DFT results

Crystal & Space group & Case & Theory & Remark & Result & lab value \\
\hline
La6TcO12 & R-3, no. 148 & - & r²SCAN & the magnetic order is undecided & largest atomic moment 0.56 μB; magnetisation 0.04 T; lead of parallel spins over the best other order 0.0 meV per magnetic atom & - \\
Y4C5 & Pbam & - & r2SCAN+rVV10 & - & volume 16.0 Å³ per atom & - \\
Zr3Rh3Al & Cmcm, no. 63 & - & r²SCAN & - & formation energy -0.83 eV per atom & - \\
magnesium orthostannate & Cmc21, no. 36 & - & r2SCAN0 & - & electronic permittivity 3.22; lowest optical vibration at Γ -23 cm⁻¹; highest vibration at Γ, with the longitudinal shift 755 cm⁻¹ & - \\
Sn4SbTe5 & I4/mmm, no. 139 & - & r2SCAN+rVV10 & - & net magnetic moment 0.00 μB per atom & - \\
YB & R-3m, no. 166 & - & phonons alone in r2SCAN, at 300 K & - & mean free path of electrons at 300 K in r2SCAN, with any correction for spin-orbit coupling 3.1 nm; phonon-limited resistivity at 300 K in r2SCAN, with any correction for spin-orbit coupling 42.71 μΩ cm & - \\
InSiS3 & P-31m & - & r2SCAN+rVV10 & - & volume 21.8 Å³ per atom & - \\
CdBeS2 & I-42d, no. 122 & - & Boltzmann equation in r2SCAN & - & share of the lattice thermal conductivity that is tunnelling between modes at 300 K by the Boltzmann equation in r2SCAN 1.48 %; ratio of the best direction's lattice thermal conductivity to the worst's at 300 K by the Boltzmann equation in r2SCAN 1.34; lattice thermal conductivity in its worst direction at 300 K by the Boltzmann equation in r2SCAN 7.29 W/(m K); mean width of the phonons, as a share of their frequency, at 300 K by the Boltzmann equation in r2SCAN 1.20 %; mean lattice thermal conductivity at 300 K by the Boltzmann equation in r2SCAN 8.93 W/(m K) & - \\
thortveitite-type scandium pyrogermanate & - & - & HSE06 & - & calculated least direct gap 6.36 eV & - \\
ZnGaAlS4 & I-4 & - & r²SCAN & - & density 3.29 g/cm³; energy above competing phases 3 meV/atom; cohesive energy 3.86 eV/atom & - \\
TbAgSn & P63mc, no. 186 & - & r²SCAN & - & shear modulus 46 GPa; Young's modulus 116 GPa & - \\
HfW2O8 & C2/c & - & r2SCAN+rVV10 & - & bulk modulus 121 GPa & HfW2O8 (α, P213): bulk modulus 69 GPa (298 K) \\
BaLaMgRuO6(2-1-13) & R3, no. 146 & - & r²SCAN & may be polar & surface energy 1.43 J/m² & - \\
Zr3AlC & P4/mbm, no. 127 & spin-orbit: if heavy & r²SCAN & - & resistivity at 300 K of a square wire 8 nm wide in r2SCAN, with any correction for spin-orbit coupling 65.0 μΩ cm & - \\
Ta4MoC4 & I4/m & - & r2SCAN+rVV10 & - & net magnetic moment 0.00 μB per atom & - \\
Ni2MnGa & Fm-3m & - & r²SCAN & - & net magnetic moment 1.19 μB per atom & saturation moment per atom 1.05 μB \\